compound  space group  case  functional  remark  result
amorphous InGaZnO4 generated with a cooling rate of 3 K/ps  -  O atom (bonded to 1 In and 2 Ga; 3.05 Å from the defect) at an O vacancy holding one H (charge -1; as H on metal; the missing O was bonded to 1 In, 1 Ga and 1 Zn; nearest metals In at 1.7 Å, Ga at 1.8 Å, Zn at 2.1 Å, Zn at 2.8 Å and Ga at 3.1 Å)  LAK on r2SCAN geometries  such values missed their lab check; a learned potential made the glass; metals trap two of the electrons, and in HSE06 such forms are almost never as stable as charge +1  ¹⁷O quadrupole coupling constant (C_Q) 4.60 MHz
thermal ALD of RhAl on Al/Rh-terminated RhAl(110) from Rh(acac)(CO)2, then Al(N(CH3)2)3, then H2  -  doses: 10 Pa for 2 s then 100 Pa for 10 s then 100 Pa for 10 s, with 5 s purges, acac: acetylacetonate  a mean-field microkinetic model on RPBE//rev-vdW-DF2 (worse than guessing on published processes)  this model missed its lab check; the model has no sink for the precursor's carbon, so any that stays limits growth; saturation is unsure, as dense layers rebuild the surface; no growth of RhAl, with solid Al2O3 favoured; that may be false, as this functional puts deposition too far uphill; not yet steady  net Al deposition per ALD cycle at 100 °C 0.00 atoms/nm²; net Rh deposition per ALD cycle at 100 °C 0.036 atoms/nm²; net Al deposition per ALD cycle at 200 °C 0.00 atoms/nm²; net Rh deposition per ALD cycle at 200 °C 0.0093 atoms/nm²; net Al deposition per ALD cycle at 300 °C 0.067 atoms/nm²; net Rh deposition per ALD cycle at 300 °C 0.065 atoms/nm²
amorphous In-Ga-Zn oxide (In:Ga:Zn = 5:1:3)  -  H atom (neighbours In at 1.84 Å (which has 4 O), In at 1.91 Å (5 O); nearest O at 2.52 and 2.77 Å) at an O vacancy holding one H (charge 0; as H on metal; the missing O was bonded to 2 In, 1 Ga and 1 Zn; nearest metals In at 2.0 Å, In at 2.0 Å, In at 2.6 Å, In at 3.3 Å and Ga at 3.5 Å)  LAK on r2SCAN geometries  not checked against measurements; a learned potential made the glass; the structure isn't a minimum in HSE06; it may ionize in a larger cell; this form is never the stable one in HSE06  ¹H isotropic hyperfine coupling constant 29.6 MHz; smallest-magnitude eigenvalue of the ¹H hyperfine matrix 28.2 MHz; middle eigenvalue of the ¹H hyperfine matrix (ordered by magnitude) 28.5 MHz; ¹H A-tensor principal value (largest by absolute value) 32.2 MHz
β-phase Si3N4 (0001) facet with areal densities [Si-H] = 6.0 nm⁻² and [NH] = 6.0 nm⁻²  -  reaction N-H* + SiMe3(NMe2) → N-SiMe3* + HNMe2 (SiMe3(NMe2) = (dimethylamino)trimethylsilane), 1.50 nm² supercell, gas pressure 10 Pa  transition-state theory on optB88-vdW//r2SCAN+rVV10  r2SCAN+rVV10 missed its lab check on sticking probabilities  log10 of the net turnover frequency in s⁻¹ at 150 °C, neglecting competing reactions -23.5; log10 of the net turnover frequency in s⁻¹ at 250 °C, neglecting competing reactions -19.9; log10 of the net turnover frequency in s⁻¹ at 350 °C, neglecting competing reactions -17.5; log10 of the net turnover frequency in s⁻¹ at 450 °C, neglecting competing reactions -15.7
gas-phase ion-pair formation e⁻ + Mo(NCMe)2 → Mo(NCMe)⁻ + MeCN⁺ + e⁻  -  NCMe: acetonitrile  PBE0-D3(BJ)//ωB97X-D3(BJ)  not checked against measurements; a ground state's spin is unsure  0 K thermochemical threshold energy 11.36 eV
N1 Ta1  P-6m2  He_i migration  r2SCAN+rVV10 on rescaled r2SCAN geometries  not checked against measurements  migration energy E_m along [001] excluding zero-point energy 1.08 eV; diffusion barrier along [001] with r2SCAN zero-point correction 1.01 eV
gas-phase reaction PMe2Cl → PMe2 + Cl  -  -  PBE0-D3(BJ)  -  P-Cl bond length to the leaving ligand in the reactant 2.078 Å; Wiberg-Mayer bond order to the leaving group (total) 0.88; relaxed stretching force constant of the bond being broken 239 N/m; q_Bader(leaving ligand) in the reactant -0.61 e; bond snapping energy (electronic, unrelaxed fragments) 362 kJ mol⁻¹
Ru adatom on the (11-20) surface of hcp Ru  -  bulk-truncated surface, enlarged supercell with 160 sites  DFT-PBEsol  the same calculation in r2SCAN missed its lab check; uses lower magnetic states in which it wasn't relaxed; this ideal face wouldn't be stable in equilibrium  diffusion barrier E_m along [001] 0.86 eV; activation energy for migration across [001] 1.56 eV
monoclinic HfO2  -  rhenium at the hafnium position (Re_Hf), total magnetic moment 1 μB for q = -2 and 0 μB for q = -3, metastable configuration at q = -2  DFT (r2SCAN)  one charge is never the lowest (negative U)  ΔQ (-2/-3) 2.14 amu^½ Å; largest atomic displacement between the -2 and -3 charge states 0.11 Å
ZrO2(-111) (monoclinic, hydroxylated, bridging OH at 4.5 nm⁻²)  -  C atom (in C9H24N3Zr; bonded to 2 H, N and C; one of 3 alike) of the adsorbed product of the step O-H* + Zr(NEtMe)4 → O-Zr(NEtMe)3* + HNEtMe, adsorbate coverage of 0.75 per nm²  r2SCAN on r2SCAN+rVV10 geometries  the product may have lower forms  initial-state Bader charge of C (no core hole) 0.36 e; C Bader charge (core-hole state, incl. hole charge) -0.70 e; Bader electron gain ΔN of the adsorbate in response to core ionization (overestimates the transferred charge) 0.16; full span of initial-state C 1s XPS shifts within the set of like atoms (highest − lowest) 0.36 eV
gaseous Nb(NtBu)(NEt2)⁺  -  doublet, rearranged, cation of: (tert-butylimido)(diethylamido)niobium  ωB97X-D3(BJ)  -  zero-point energy 7.294 eV
Cu  Fm-3m  nitrogen interstitial at the 60-degree dislocation with a 1/2⟨110⟩ Burgers vector, b = 1/2⟨110⟩, ξ ∥ ⟨110⟩, (111) glide plane, defect repeated periodically every 7.6 Å along the line  DFT-PBEsol  the same calculation in r2SCAN missed its lab check  dislocation binding energy E_b (E_b > 0 means attraction) 0.47 eV
Ti-site co-substituted SrTiO3 perovskite (1 Ga + 1 Nb, 8-f.u. cell)  -  energetically preferred among sampled configurations, mechanically free, P1 structure  HSE06 on r2SCAN+rVV10 geometries  not checked against measurements  calculated energy band gap 3.49 eV
gas-phase dissociative electron attachment e⁻ + MoMeCl → MoCl + CH3⁻  -  -  PBE0-D3(BJ)//ωB97X-D3(BJ)  not checked against measurements  0 K thermochemical threshold energy 2.37 eV
gas-phase reaction Se(CF3)2 → Se(CF3) + CF3  -  -  a collision-limit estimate on ωB97M-V//PBE0-D3(BJ)  not checked against measurements  upper bound on log10(k∞/s⁻¹) at 200 °C -9.6; upper bound on log10(k∞/s⁻¹) at 300 °C -4.5; upper bound on log10(k∞/s⁻¹) at 400 °C -1.0
Al in place of Si in the a-SiO2 stack between TaN(001) electrodes, with an added 4.0 O/nm²  -  2.4 Å from the electrode surface plane at interface 1, coordinated by 4 O, 8.0×10¹³ cm⁻²  DFT (r2SCAN)  one site in one model; the defect moves or rebonds away from this site; includes another atom's leaving its site; only its sign was checked against measurements  change in electron barrier height, ΔΦ_B,n (positive = higher EWF) 0.38 eV
step in which adsorbed CH2CHC(O)CHCCC and adsorbed O react to give adsorbed CH2CC(O)CHCCC and adsorbed OH on Ir(211)  -  -  rev-vdW-DF2  the barrier may be far too high, as the path may not begin at the reactant's lowest pose  stretched C-H bond length in the TS geometry (bond breaking) 1.52 Å; H–O distance in the transition state, forming bond 1.38 Å; abs(ν_imag) at the TS, rigid slab 1573 cm⁻¹; Bader charge on the adsorbate in the transition state (net) -1.43 e; zero-point energy correction to the forward activation energy -0.20 eV
S at a subsurface interstitial site of Rh(111)  -  S in its lowest-energy position at depths up to 2.15 Å, 1.8 atoms nm⁻²  r2SCAN+rVV10 on rescaled rev-vdW-DF2 geometries  the same calculation in rev-vdW-DF2 missed its lab check on pure metals; the slab may have a lower magnetic state; a host atom moved far off its site  E_abs (S reference: H2S(g) − H2(g), exothermic if < 0) -0.01 eV; energy relative to adsorbed S 2.50 eV
N2 O1 Si2  Cmc21  phosphorus-hydrogen pair (P_Si–H_i), charge +1, spin 1/2, about C1 symmetry, nucleus: N with 3 Si at 1.72 to 1.73 Å, 2.52 Å from the atom with the most spin  hybrid DFT (HSE06)  this charge is never the stable one  N_p↑ − N_p↓ in the atom's PAW sphere 0.023 electrons
the gas-phase dissociative ionization e⁻ + SiClI3 → SiClI2⁺ + I + 2 e⁻  -  -  ωB97M-V//ωB97X-D3(BJ)  not checked against measurements  0 K thermochemical threshold energy 10.23 eV
gaseous V(SH)2  -  name: bis(sulfanyl)vanadium  binary-encounter-Bethe (BEB) theory on Hartree-Fock orbitals with an ωB97M-V threshold  not checked against measurements; its ionization threshold is unsure; Hartree-Fock's electronic state may differ from DFT's  electron-impact ionization rate constant (Maxwellian EEDF, T_e = 2 eV) 6e-16 m³/s; electron-impact ionization rate constant (Maxwellian EEDF, T_e = 3 eV) 4.2e-15 m³/s; electron-impact ionization rate constant (Maxwellian EEDF, T_e = 5 eV) 2.3e-14 m³/s; electron-impact ionization rate constant (Maxwellian EEDF, T_e = 10 eV) 1e-13 m³/s
gas-phase reaction Cr(dmp)3 → Cr(dmp)2 + dmp  -  dmp: 3-dimethylaminopropyl  ωB97M-V//PBE0-D3(BJ)  not checked against measurements  BDE_298 158.5 kJ mol⁻¹; Δ_rG (298 K, 1 bar) 85 kJ mol⁻¹; Δ_rG (500 K, 1 bar) 36 kJ mol⁻¹; Δ_rG (700 K, 1 bar) -13 kJ mol⁻¹
otherwise H-passivated 4H-SiC(000-1) surface with bilayer-high steps  -  reaction Br* + H* → HBr(g) (recombinative desorption) at an atom of a step's edge and the lower terrace's nearest (Si-Br and C-H), surface cell area 2.62 nm²  RPBE//r2SCAN+rVV10  not checked against measurements; other bonds change too  E_rxn to fully separated products 3.84 eV; reaction energy, final state = products on the surface before desorption 3.53 eV; desorption energy of the volatile product 0.31 eV
CH3NC(CH2)NCH3/Si-terminated CoSi2(111) with an Cl precoverage of 5.4 nm⁻²  -  1.12 nm² surface supercell  rev-vdW-DF2  the surface itself rearranges; the layer has a lower arrangement that the search missed  adsorbate net charge from Bader charge analysis -2.06 e; ΔΦ (after minus before adsorption) -0.22 eV; highest unscaled harmonic adsorbate frequency ω_max 3024 cm⁻¹
gas-phase dissociation Rh(hfac)(C2H4) → Rh(hfac) + C2H4  -  hfac: hexafluoroacetylacetonato  ωB97M-V//ωB97X-D3(BJ)  not checked against measurements; a ground state's spin is unsure  BDE(0 K) 1.67 eV
gas-phase reaction MoF4(OH) → MoF3(OH) + F  -  -  r2SCAN-D4//PBE0-D3(BJ)  -  BDE_298 452.0 kJ mol⁻¹
amorphous In-Ga oxide (In:Ga = 1:1)  -  Ga atom (bonded to 4 O; 3.50 Å from the defect) at an O vacancy holding two H (charge +2; as one H on metal and a hydroxyl; the missing O was bonded to 2 In and 1 Ga; nearest metals Ga at 1.9 Å, In at 2.3 Å, In at 2.3 Å, Ga at 3.6 Å and In at 3.7 Å)  DFT (r2SCAN)  such values missed their lab check; a learned potential made the glass  C_Q (e²qQ/h) of ⁷¹Ga -19.0 MHz; electric-field-gradient (EFG) asymmetry η 0.36
pristine Mo(110)  -  reaction C4H9S* → C4H9* + S* at a full inhibitor layer of butanethiol (bound by BuSH → C4H9S* + ½ H2; 5.9 per nm²), 1.54 nm² surface unit cell  transition-state theory on optB88-vdW//r2SCAN+rVV10  r2SCAN+rVV10 missed its lab check on layers' densities and losses; a structure isn't fully relaxed; the loss may only thin the layer; the product can fall back, so it assumes a further step that takes 1 s; the products may lie far above their lowest places  log10 of the net turnover frequency in s⁻¹ at 150 °C, neglecting competing reactions -0.7; log10 of the net turnover frequency in s⁻¹ at 250 °C, neglecting competing reactions -0.6; log10 of the net turnover frequency in s⁻¹ at 350 °C, neglecting competing reactions -0.5; log10 of the net turnover frequency in s⁻¹ at 450 °C, neglecting competing reactions -0.4
amorphous In-Ga-Zn oxide (In:Ga:Zn = 2:1:1)  -  O atom (bonded to 3 In and 1 Ga; 3.88 Å from the defect) at interstitial H (charge +1; as a hydroxyl; nearest metals Ga at 2.5 Å, In at 2.6 Å, In at 2.6 Å, Zn at 2.8 Å and In at 2.9 Å)  DFT (r2SCAN)  such values missed their lab check; a learned potential made the glass  ¹⁷O quadrupole coupling constant (C_Q) 2.84 MHz; electric-field-gradient (EFG) asymmetry η 0.63
alpha-Ge  -  substitutional yttrium (Y_Ge), q = -1, with off-site relaxation of the yttrium atom  DFT (r2SCAN)  -  distance of the yttrium atom from its nominal lattice position 0.97 Å
SnF4(001) surface  -  reaction Sn(TMEDA)* + 4 F* → Sn vacancy + SnF4(TMEDA)(g) (TMEDA = tetramethylethylenediamine) at a top Sn atom (originally bonded to 6 F), surface unit cell of 1.65 nm²  HSE06-D3(BJ)//r2SCAN+rVV10  not checked against measurements  energy required for desorption of the etch product 3.28 eV
α-cristobalite SiO2(101) with 4.9 single silanols per nm²  -  reaction O-AlEt2* + NH2 → O-AlEt(CH2CH2)* + NH3 (hydrogen abstraction by a radical; following O-H* + AlEt3 → O-AlEt2* + C2H6; the grafted Al is bonded to one O and one OH of the surface), 1.63 nm² cell  RPBE//r2SCAN+rVV10  not checked against measurements  ΔE_rxn (separated reactants → separated products) -0.54 eV; E(adsorbed products before desorption) − E(separated reactants) -1.01 eV; energy of desorption of the volatile reaction product 0.46 eV